Calculated properties

Crystal & Symmetry & Case & Theory & Remark & Result \\
\hline
ordered SrSe0.8Te0.2 & Immm & fixed Ba5Se4Te cell & DFT (PBEsol) & without LO-TO splitting & highest-frequency Γ mode without LO–TO splitting 147 cm^-1 \\
K2GaCl5 & I4mm & - & DFT (PBEsol) & - & calculated VBM–CBM gap 3.5 eV \\
Zr2N & P-3m1 & - & r2SCAN meta-GGA & - & mass per unit volume 6.623 g/cm^3; average distance from each atom to its closest neighbor 2.281 Å; unit-cell edge length a 3.289 Å; unit cell dimension c 5.257 Å; mean distance between the zirconium site and the 3 closest atoms 2.281 Å \\
Tl2HSI & P4mm & - & AK13 & - & mean clamped-ion dielectric constant 4.477; directionally averaged long-wavelength refractive index 2.116 \\